Computed values

DFT (LDA) predicts that SrMg4Ga2 [Cmmm] has a density of states within about 0.2 eV of the Fermi energy of 0.426 states/eV per atom. optPBE-vdW predicts that a (110)-oriented AuZnGe surface [#216] (4.3 Å slab) (remark: doubtful) has a density of states within about 0.2 eV of the Fermi energy of 0.416 states/eV per atom. hybrid DFT (HSE06) gives a (110)-oriented Pt₄Pd₅Zn surface [#47] (6.7 Å slab) a density of states within about 0.2 eV of the Fermi energy of 0.809 states/eV per atom. DFT (PBEsol) predicts that a (112̄0)-oriented Ta₃TiC₂Sn₂ surface [#156] (6.4 Å slab) has a density of states within about 0.2 eV of the Fermi energy of 0.546 states/eV per atom. v2-sregTM predicts that a (110)-oriented Heusler YAu₂In surface [#225] (9.7 Å slab) has a density of states within about 0.2 eV of the Fermi energy of 0.575 states/eV per atom. DFT (PBEsol) gives a (112̄0)-oriented AlB2-type molybdenum diboride surface (6.0 Å slab) a density of states within about 0.2 eV of the Fermi energy of 0.536 states/eV per atom. DFT (PBEsol) gives the (110) surface of La3Au2Si4 [C2/m] (7.9 Å film) a density of states within about 0.2 eV of the Fermi energy of 0.430 states/eV per atom. hybrid DFT (HSE06) gives the (11-20) surface of Sc2SnN [R-3m] (4.9 Å film) a density of states within about 0.2 eV of the Fermi energy of 0.618 states/eV per atom. BLYP gives MgYNi2Si2 [P-3m1] a density of states within about 0.2 eV of the Fermi energy of 0.517 states/eV per atom. DFT (PBEsol) gives BaIr₂B₂ [#139] a density of states within about 0.2 eV of the Fermi energy of 0.254 states/eV per atom. mBEEF gives a (0001)-oriented Nb₂W₃Mo₄ surface [#164] (16.6 Å slab) a density of states within about 0.2 eV of the Fermi energy of 0.611 states/eV per atom. DFT (PBEsol) predicts that a (101)-oriented Nb₄GaGe surface [#124] (10.0 Å slab) has a density of states within about 0.2 eV of the Fermi energy of 0.829 states/eV per atom. optB86b-vdW predicts that the (0001) surface of TiCu3 [P63/mmc] (8.3 Å film) has a density of states within about 0.2 eV of the Fermi energy of 1.201 states/eV per atom. WC gives NbW [#65] a density of states within about 0.2 eV of the Fermi energy of 0.644 states/eV per atom and an avg. Fermi velocity v_F of 7.330 10⁵ m/s. DFT (PBEsol) gives SmAgPb [#186] (remark: doubtful) a density of states within about 0.2 eV of the Fermi energy of 3.396 states/eV per atom. DFT (PBEsol) gives a (110)-oriented CuZnBi surface [#216] (8.7 Å slab) a density of states within about 0.2 eV of the Fermi energy of 0.167 states/eV per atom. DFT (r2SCAN) predicts that a (001)-oriented AuAg₂Sn₄ surface [#12] (11.0 Å slab) (remark: doubtful) has a density of states within about 0.2 eV of the Fermi energy of 0.380 states/eV per atom. DFT (r2SCAN) gives the (11-20) surface of Co2NiCu3 [P3m1] (4.9 Å film) a density of states within about 0.2 eV of the Fermi energy of 0.625 states/eV per atom and a highest spin magnetic moment among all atomic sites of 2.150 Bohr magnetons. DFT (PBEsol) predicts that La₆ZnBi₂ [#189] has a density of states within about 0.2 eV of the Fermi energy of 1.352 states/eV per atom, an isotropic shear modulus μ (Hill approximation) of 17.48 GPa, a modulus of elasticity (Hill average) of 46.83 GPa, an elastic stiffness constant C11 of 68.87 GPa, an elastic stiffness constant C12 of 34.69 GPa and an elastic stiffness constant C13 of 42.46 GPa. hybrid DFT (HSE06) gives a (001)-oriented Ti₅NbRu₆ surface [#71] (6.5 Å slab) a density of states within about 0.2 eV of the Fermi energy of 0.546 states/eV per atom. hybrid DFT (HSE06) gives a (110)-oriented YMnAu₄ surface [#123] (10.0 Å slab) a density of states within about 0.2 eV of the Fermi energy of 0.414 states/eV per atom, an electron spin polarization in an energy window around E_F of -14.59 % and a highest spin magnetic moment among all atomic sites of 4.603 Bohr magnetons. r2SCAN+SOC gives a (100)-oriented Pd₄AuSn surface [#12] (4.2 Å slab) a density of states within about 0.2 eV of the Fermi energy of 0.695 states/eV per atom. DFT (r2SCAN) gives a (101̄0)-oriented Ir₂B₃ surface [#194] (10.7 Å slab) a density of states within about 0.2 eV of the Fermi energy of 0.236 states/eV per atom. DFT (r2SCAN) gives a (112̄0)-oriented VGaO₂ surface [#166] (5.5 Å slab) a density of states within about 0.2 eV of the Fermi energy of 0.271 states/eV per atom. DFT (r2SCAN) predicts that BaCu₂Si [#59] has a density of states within about 0.2 eV of the Fermi energy of 0.336 states/eV per atom. DFT (PBEsol) predicts that a (112̄0)-oriented Ti₂AgCu₃ surface [#156] (6.7 Å slab) has a density of states within about 0.2 eV of the Fermi energy of 0.901 states/eV per atom. DFT (r2SCAN) gives a slab model of the (100) surface of LaAu₃Al₃ (film thickness ~9 Å, plane indexed on the ordered lattice, Tl replacing the outermost Al atoms) a density of states within about 0.2 eV of the Fermi energy of 0.553 states/eV per atom. DFT (PBEsol) predicts that a (100)-oriented FePt₄Ni₃ surface [#139] (7.6 Å slab) has a density of states within about 0.2 eV of the Fermi energy of 1.303 states/eV per atom, an electron spin polarization in an energy window around E_F of -35.13 % and a highest spin magnetic moment among all atomic sites of 3.213 Bohr magnetons. DFT (r2SCAN) gives a (100)-oriented BaPd₂Sn₂ surface [#129] (7.1 Å slab) a density of states within about 0.2 eV of the Fermi energy of 0.717 states/eV per atom. MS-PBEl predicts that a (001)-oriented Y₂GaTe surface [#63] (10.3 Å slab) has a density of states within about 0.2 eV of the Fermi energy of 0.688 states/eV per atom. HSE12s gives a (001) film of Mo (about 8 Å thick, with Nb for the outermost Mo) a density of states within about 0.2 eV of the Fermi energy of 0.737 states/eV per atom. mBEEF predicts that a (010)-oriented MgRh₂Zn₃ surface [#11] (8.1 Å slab) has a density of states within about 0.2 eV of the Fermi energy of 0.457 states/eV per atom.